Compound, Theory, Remark, Result
neighbouring Nb_Mo + P_S defect pair in a free-standing 2H-MoS2 monolayer, hybrid DFT (HSE06), -, favored charge state with the Fermi energy at the gap centre -1 e; highest accessible stable charge state q 0.00 e; lowest stable charge state -2 e
As adatom on free-standing monolayer 2H-WSe2, hybrid DFT (HSE06), a charge is only barely stable, favored charge state with the Fermi energy at the gap centre 0.00 e; highest accessible stable charge state q 1 e; lowest stable charge state -1 e
H-adatom-decorated Ni_W in isolated 1L 2H-WS2, dielectric-dependent range-separated hybrid r2SCAN, -, favored charge state with the Fermi energy at the gap centre 0.00 e; highest accessible stable charge state q 1 e; lowest stable charge state -1 e
Al_ad on free-standing puckered single-layer SnS, dielectric-dependent range-separated hybrid r2SCAN, a further charge may be stable, favored charge state with the Fermi energy at the gap centre 1 e; highest accessible stable charge state q 2 e; lowest stable charge state -1 e
Pt_S point defect in suspended monolayer 1T-HfS2, rev-vdW-DF2, -, favored charge state with the Fermi energy at the gap centre 0.00 e
Cl_ad on free-standing ML SnO, rev-vdW-DF2, -, favored charge state with the Fermi energy at the gap centre -1 e
freestanding 1T-ZrSe2 monolayer with one In adatom, rev-vdW-DF2, -, favored charge state with the Fermi energy at the gap centre 1 e
a vacancy on an inner site of S in free-standing monolayer TiS3, rev-vdW-DF2, -, favored charge state with the Fermi energy at the gap centre 0.00 e
Os_Pt point defect in suspended monolayer 1T-PtS2, r2SCAN+rVV10, -, favored charge state with the Fermi energy at the gap centre 0.00 e
S on As's site in free-standing monolayer arsenene (buckled honeycomb), r2SCAN+rVV10, -, favored charge state with the Fermi energy at the gap centre 0.00 e
free-standing InSe monolayer with Al at the Se site, dielectric-dependent range-separated hybrid r2SCAN, -, favored charge state with the Fermi energy at the gap centre 0.00 e; highest accessible stable charge state q 1 e; lowest stable charge state -1 e